| Formula | Space group | System | Functional | Remark | Local magnetic moment on the Ir atom in charge state +1, within its PAW sphere [μ_B] |
|---|---|---|---|---|---|
| bixbyite In2O3 | Ia-3 | Ir on In's site, on the 8a site with 6 O neighbours at a mean 2.18 Å | r²SCAN | a lower state may be missing; the spin is unsure | 0.71 |